| crystal | space group | system | functional | remark | result |
|---|---|---|---|---|---|
| triclinic K6CuSi2O8 | #2 | substitutional S on the O site (S_O) (site 3 of 4), 12.5% S substitution | TASK | doubtful | theoretical widest gap near the Fermi level 3.555 eV |
| triclinic GeSi2C2Sn | #1 | neutral Sn-on-Ge antisite (Sn_Ge), 24-atom cell, μ_i = μ_i(pure element) | DFT-HSE06 | doubtful: it includes the strain energy of another functional's geometry | formation energy 1.86 eV |
| Sb4Te3 | R-3m | Y substituting for Sb (6-fold site), 1 in 16 | DFT-r2SCAN | - | substitution energy -3.67 eV |
| orthorhombic CuAl5 | #47 | - | MACE-MPA-0 (machine-learned potential) | without LO-TO splitting | highest zone-center phonon 286 cm-1 |
| tetragonal Sc3RhCo2 | #123 | (101) surface, film thickness 11.8 Å | DFT-r2SCAN | - | mean distance to the nearest neighbour 2.658 Å; distance between the film's outermost nuclei 10.85 Å; shortest distance between two atoms 2.564 Å |
| tetragonal Be2SnSiP4 | #82 | substitutional Cu on the Be site (Cu_Be) (site 1 of 2), sublattice concentration 1/10 | DFT-HSE06 | doubtful: a missing or small moment may come from starting with too little spin, or none | theoretical widest gap near the Fermi level 1.308 eV |
| BaMg4In8 | C2/m | neutral H interstitial, 26-atom cell | MS1 | - | density of states within about 0.4 eV of the Fermi level 0.373 states/eV per atom |
| tetragonal CaYPt2 | #123 | (110) surface, film thickness 7.3 Å | DFT-r2SCAN | - | mean distance to the nearest neighbour 2.911 Å; distance between the film's outermost nuclei 5.043 Å; shortest distance between two atoms 2.808 Å |
| monoclinic Pb5SnS2Te4 | #6 | - | DD-RSH-CAM | - | theoretical widest gap near the Fermi level 0.637 eV; theoretical gap between filled and empty levels 0.637 eV |
| orthorhombic NbRh | #51 | substitutional Ag on the Nb site (Ag_Nb) (site 1 of 2), sublattice concentration 1/12 | DFT-PBEsol | - | substitution energy 1.11 eV |
| In2Ga2S3Se | Cm | sheet, 2 layers | DFT (LDA) | doubtful | ionization potential 6.21 eV |
| Ba2Pd6BSb | C2/m | neutral Pd vacancy, 30-atom cell, from the pure elements | PET-OMat-S (machine-learned potential) | - | formation energy 0.92 eV |